* monoclinic HfO2, oxygen-site vacancy next to interstitial hydrogen, charge -2, at a 4-fold site of O, C1 symmetry, local vibrational mode: the 2nd highest of 3: r²SCAN harmonic frequency shift on replacing the defect's hydrogen with deuterium -332.9 cm⁻¹, H/D wavenumber ratio in the harmonic approximation on deuteration of the defect 1.377, ¹⁶O → ¹⁸O isotope shift of the harmonic frequency for an O atom 2.23 Å from the defect H atom -1.5 cm⁻¹